First-principles data

Na$_2$SnZrTe$_4$ (space group #10) / DFT-LDA / lowest ω$_{opt}$(Γ) (< 0 if imaginary): 33.67 cm⁻¹